At the r2SCAN meta-GGA level, TiAl2 (Cmmm, no. 65) shows a root-mean-square displacement of Ti along one axis at 298 K of 0.064 Å and a root-mean-square displacement of Al along one axis at 298 K of 0.072 Å. At the r2SCAN meta-GGA level, cubic BAs shows a root-mean-square displacement of B along one axis at 298 K of 0.064 Å and a root-mean-square displacement of As along one axis at 298 K of 0.054 Å. According to r2SCAN+U, Mg2MnNb2O8 (C2/c, no. 15) has a root-mean-square displacement of Mg along one axis at 298 K of 0.077 Å, a root-mean-square displacement of Mn along one axis at 298 K of 0.081 Å, a root-mean-square displacement of Nb along one axis at 298 K of 0.065 Å and a root-mean-square displacement of O along one axis at 298 K of 0.080 Å. According to r2SCAN meta-GGA, PdTiTeO6 (P-31c) has a root-mean-square displacement of Pd along one axis at 298 K of 0.069 Å, a root-mean-square displacement of Ti along one axis at 298 K of 0.075 Å, a root-mean-square displacement of Te along one axis at 298 K of 0.061 Å and a root-mean-square displacement of O along one axis at 298 K of 0.078 Å. According to r2SCAN meta-GGA, Tm2Ni2Al (Immm, no. 71) has a root-mean-square displacement of Tm along one axis at 298 K of 0.085 Å, a root-mean-square displacement of Ni along one axis at 298 K of 0.091 Å and a root-mean-square displacement of Al along one axis at 298 K of 0.083 Å. According to r2SCAN meta-GGA, SrAl2O4 (P63) has a root-mean-square displacement of Sr along one axis at 298 K of 0.097 Å, a root-mean-square displacement of Al along one axis at 298 K of 0.075 Å and a root-mean-square displacement of O along one axis at 298 K of 0.106 Å. According to r2SCAN+U, Mg30MnFeO32 (Pmmm, no. 47) has a root-mean-square displacement of Mg along one axis at 298 K of 0.063 Å, a root-mean-square displacement of Mn along one axis at 298 K of 0.062 Å, a root-mean-square displacement of Fe along one axis at 298 K of 0.060 Å and a root-mean-square displacement of O along one axis at 298 K of 0.063 Å. At the r2SCAN meta-GGA level, Ti3B2 (P4/mbm, no. 127) shows a root-mean-square displacement of Ti along one axis at 298 K of 0.060 Å and a root-mean-square displacement of B along one axis at 298 K of 0.069 Å. According to r2SCAN meta-GGA, Ca6ZrO8 (Fm-3m, no. 225) has a root-mean-square displacement of Ca along one axis at 298 K of 0.076 Å, a root-mean-square displacement of Zr along one axis at 298 K of 0.058 Å and a root-mean-square displacement of O along one axis at 298 K of 0.076 Å. According to r2SCAN meta-GGA, BiSc2RuO8 (Cmmm, no. 65) has a root-mean-square displacement of Bi along one axis at 298 K of 0.062 Å, a root-mean-square displacement of Sc along one axis at 298 K of 0.069 Å, a root-mean-square displacement of Ru along one axis at 298 K of 0.053 Å and a root-mean-square displacement of O along one axis at 298 K of 0.081 Å. According to r2SCAN+U, NiFe2(PO4)3 (R-3c) has a root-mean-square displacement of Ni along one axis at 298 K of 0.081 Å, a root-mean-square displacement of Fe along one axis at 298 K of 0.072 Å, a root-mean-square displacement of P along one axis at 298 K of 0.070 Å and a root-mean-square displacement of O along one axis at 298 K of 0.104 Å. According to r2SCAN+rVV10, GaC4N2H4Cl3 (C2/c, no. 15) has a root-mean-square displacement of Ga along one axis at 298 K of 0.143 Å, a root-mean-square displacement of C along one axis at 298 K of 0.168 Å, a root-mean-square displacement of N along one axis at 298 K of 0.151 Å, a root-mean-square displacement of H along one axis at 298 K of 0.239 Å and a root-mean-square displacement of Cl along one axis at 298 K of 0.180 Å. According to r2SCAN+U, Ni2Si(P2O7)2 (C2/c, no. 15) has a root-mean-square displacement of Ni along one axis at 298 K of 0.078 Å, a root-mean-square displacement of Si along one axis at 298 K of 0.065 Å, a root-mean-square displacement of P along one axis at 298 K of 0.070 Å and a root-mean-square displacement of O along one axis at 298 K of 0.095 Å. At the r2SCAN+U level, CrNbO4 (C2/m, no. 12) shows a root-mean-square displacement of Cr along one axis at 298 K of 0.058 Å, a root-mean-square displacement of Nb along one axis at 298 K of 0.056 Å and a root-mean-square displacement of O along one axis at 298 K of 0.079 Å. According to r2SCAN meta-GGA, LiNbO3-type ZnTiO3 (R3c) has a root-mean-square displacement of Zn along one axis at 298 K of 0.083 Å, a root-mean-square displacement of Ti along one axis at 298 K of 0.064 Å and a root-mean-square displacement of O along one axis at 298 K of 0.076 Å. According to r2SCAN+rVV10, La4SbTe2Se (P2/m, no. 10) has a root-mean-square displacement of La along one axis at 298 K of 0.095 Å, a root-mean-square displacement of Sb along one axis at 298 K of 0.088 Å, a root-mean-square displacement of Te along one axis at 298 K of 0.092 Å and a root-mean-square displacement of Se along one axis at 298 K of 0.094 Å. According to r2SCAN meta-GGA, Ba2Mg2B2TeO10 (Cmce) has a root-mean-square displacement of Ba along one axis at 298 K of 0.082 Å, a root-mean-square displacement of Mg along one axis at 298 K of 0.082 Å, a root-mean-square displacement of B along one axis at 298 K of 0.073 Å, a root-mean-square displacement of Te along one axis at 298 K of 0.062 Å and a root-mean-square displacement of O along one axis at 298 K of 0.092 Å. According to r2SCAN+U, Sr5Mn5O13 (P4/m, no. 83) has a root-mean-square displacement of Sr along one axis at 298 K of 0.076 Å, a root-mean-square displacement of Mn along one axis at 298 K of 0.057 Å and a root-mean-square displacement of O along one axis at 298 K of 0.084 Å. According to r2SCAN meta-GGA, NaPO3 (P-1) has a root-mean-square displacement of Na along one axis at 298 K of 0.118 Å, a root-mean-square displacement of P along one axis at 298 K of 0.086 Å and a root-mean-square displacement of O along one axis at 298 K of 0.115 Å. According to r2SCAN meta-GGA, ScSnNbO6 (P42nm, no. 102) has a root-mean-square displacement of Sc along one axis at 298 K of 0.068 Å, a root-mean-square displacement of Sn along one axis at 298 K of 0.058 Å, a root-mean-square displacement of Nb along one axis at 298 K of 0.061 Å and a root-mean-square displacement of O along one axis at 298 K of 0.075 Å. According to r2SCAN meta-GGA, Cu4TiS4 (I-42m, no. 121) has a root-mean-square displacement of Cu along one axis at 298 K of 0.114 Å, a root-mean-square displacement of Ti along one axis at 298 K of 0.071 Å and a root-mean-square displacement of S along one axis at 298 K of 0.090 Å. At the r2SCAN meta-GGA level, Ca2FeN2 (C2/m, no. 12) shows a root-mean-square displacement of Ca along one axis at 298 K of 0.082 Å, a root-mean-square displacement of Fe along one axis at 298 K of 0.076 Å and a root-mean-square displacement of N along one axis at 298 K of 0.084 Å. According to r2SCAN+rVV10, Te (R-3, no. 148) has a root-mean-square displacement of Te along one axis at 298 K of 0.135 Å. According to r2SCAN meta-GGA, RbP4N7 (Pnma, no. 62) has a root-mean-square displacement of Rb along one axis at 298 K of 0.101 Å, a root-mean-square displacement of P along one axis at 298 K of 0.054 Å and a root-mean-square displacement of N along one axis at 298 K of 0.073 Å. At the r2SCAN+rVV10 level, ScI3 (R-3, no. 148) shows a root-mean-square displacement of Sc along one axis at 298 K of 0.132 Å and a root-mean-square displacement of I along one axis at 298 K of 0.144 Å. According to r2SCAN meta-GGA, V5Se4 (C2/m, no. 12) has a root-mean-square displacement of V along one axis at 298 K of 0.078 Å and a root-mean-square displacement of Se along one axis at 298 K of 0.079 Å. According to r2SCAN+U, K2NiF4-type K2FeF4 has a root-mean-square displacement of K along one axis at 298 K of 0.139 Å, a root-mean-square displacement of Fe along one axis at 298 K of 0.091 Å and a root-mean-square displacement of F along one axis at 298 K of 0.156 Å. At the r2SCAN meta-GGA level, Cs2UO4 (I4/mmm) shows a root-mean-square displacement of Cs along one axis at 298 K of 0.118 Å, a root-mean-square displacement of U along one axis at 298 K of 0.073 Å and a root-mean-square displacement of O along one axis at 298 K of 0.114 Å. According to r2SCAN meta-GGA, BeZnSi2P4 (I-4, no. 82) has a root-mean-square displacement of Be along one axis at 298 K of 0.089 Å, a root-mean-square displacement of Zn along one axis at 298 K of 0.086 Å, a root-mean-square displacement of Si along one axis at 298 K of 0.073 Å and a root-mean-square displacement of P along one axis at 298 K of 0.073 Å. According to r2SCAN meta-GGA, Ag2CdO4 (I41/a, no. 88) has a root-mean-square displacement of Ag along one axis at 298 K of 0.069 Å, a root-mean-square displacement of Cd along one axis at 298 K of 0.088 Å and a root-mean-square displacement of O along one axis at 298 K of 0.087 Å. At the r2SCAN+U level, MgNiF5 (P21/c, no. 14) shows a root-mean-square displacement of Mg along one axis at 298 K of 0.087 Å, a root-mean-square displacement of Ni along one axis at 298 K of 0.070 Å and a root-mean-square displacement of F along one axis at 298 K of 0.106 Å. According to r2SCAN meta-GGA, GdRuO4 (C2/c) has a root-mean-square displacement of Gd along one axis at 298 K of 0.065 Å, a root-mean-square displacement of Ru along one axis at 298 K of 0.056 Å and a root-mean-square displacement of O along one axis at 298 K of 0.078 Å.